First-principles data

Q: What does hybrid DFT (HSE06) give for the K$_3$F$_2$Br (010) surface in Immm (13.1 Å film)?
A: The average distance from each atom to its closest neighbor is 2.707 angstrom, the film thickness t from the outermost nuclear positions is 10.61 angstrom and the minimum nearest-neighbour distance is 2.527 angstrom.

Task: estimate the DFT (PBEsol) result for the tetragonal WO$_3$ (101) surface in P4/ncc (6.6 Å film).
Answer: average distance from each atom to its closest neighbor 1.789 angstrom, film thickness t from the outermost nuclear positions 5.988 angstrom and minimum nearest-neighbour distance 1.697 angstrom

Q: What does hybrid DFT (HSE06) give for the Rb$_2$PdO$_2$ (010) surface in Immm (6.1 Å film)?
A: The average distance from each atom to its closest neighbor is 2.267 angstrom, the film thickness t from the outermost nuclear positions is 4.176 angstrom and the minimum nearest-neighbour distance is 2.043 angstrom.

Task: estimate the r2SCAN+D3(BJ) result for a sheet of BaBi2O4 in C2/m (1 layer).
Answer: average distance from each atom to its closest neighbor 2.146 angstrom, thickness between the outermost atoms 7.070 angstrom, cell length a 4.419 angstrom and length of lattice vector b 6.094 angstrom

Q: What does DFT (r2SCAN) give for the HfNb$_3$C$_2$N$_2$ (010) surface in Cm (4.6 Å film)?
A: The average distance from each atom to its closest neighbor is 2.040 angstrom, the film thickness t from the outermost nuclear positions is 3.035 angstrom and the minimum nearest-neighbour distance is 1.944 angstrom.

Q: What does DFT (r2SCAN) give for the (100) surface of SbTeSe in C2/m (6.3 Å film)?
A: The average distance from each atom to its closest neighbor is 2.820 angstrom, the film thickness t from the outermost nuclear positions is 3.619 angstrom and the minimum nearest-neighbour distance is 2.733 angstrom.

Task: estimate the hybrid DFT (HSE06) result for the BaNiF$_6$ (11-20) surface in R-3m (7.3 Å film).
Answer: average distance from each atom to its closest neighbor 1.887 angstrom, film thickness t from the outermost nuclear positions 6.199 angstrom and minimum nearest-neighbour distance 1.743 angstrom

Q: What does DFT (r2SCAN) give for the Mg$_3$Pt$_2$PdGa$_3$ (10-10) surface in P-62m (12.0 Å film)?
A: The average distance from each atom to its closest neighbor is 2.588 angstrom, the film thickness t from the outermost nuclear positions is 10.51 angstrom and the minimum nearest-neighbour distance is 2.493 angstrom.